Calculated properties

We ran r²SCAN+rVV10 with HSE06 band edges on fcc Ag(111) deposited on rhombohedral CaPtF₆(01-12) (remark: this method failed a lab check: a barrier's change between two metals on one substrate) and found that its ΦBn is 3.17 eV and its ΦBp is 1.48 eV. When C49-TiSi2 on InAlAs2(110) is calculated with r²SCAN with HSE06 band edges (remark: this method failed a lab check: a barrier's change between two contacts on one III–V crystal; this method failed a lab check: a barrier's change between two nitrides or other such compounds on Si or Ge), the ΦBn is 0.681 eV and the ΦBp is 0.679 eV. When amorphous SiO₂ with a W₃Pb overlayer is calculated with r²SCAN (remark: a learned potential made the glass), the EWF is 4.26 eV, the metal work function after separation from the dielectric is 4.29 eV and the work per unit area to separate the interface without relaxation is 0.229 J m⁻². When the tetragonal Ca₂ZnN₂(001)/c-BN(100) interface is calculated with r²SCAN+rVV10, the interfacial work of separation is 4.53 J m⁻², the shortest interatomic distance across the interface is 1.46 angstrom and the potential step due to the interface dipole is -4.34 eV. We ran r²SCAN+rVV10 on the cubic Ca(111)/orthorhombic CaAg(010) interface and found that its interfacial work of separation is 0.915 J m⁻², its shortest interatomic distance across the interface is 3.30 angstrom and its work function difference (film minus the substrate) is 0.259 eV. We ran r²SCAN+rVV10 on R-3m KLaO2(10-14) on Pm-3m SrTiO3(110) and found that its interfacial work of separation is 0.557 J m⁻², its shortest interatomic distance across the interface is 2.41 angstrom and its potential step due to the interface dipole is -0.881 eV. We ran r²SCAN+rVV10 with HSE06 band edges on the rhombohedral CaPdF₆(11-20)/tetragonal SnO₂(101) heterojunction and found that its valence band discontinuity ΔEv (positive if higher in the film) is -1.79 eV and its conduction band discontinuity ΔEc (positive if higher in the film) is -0.207 eV. When the fcc Pd(111)/hexagonal AuSn(0001) interface, fit 2 is calculated with r²SCAN+rVV10, the shortest interatomic distance across the interface is 2.47 angstrom.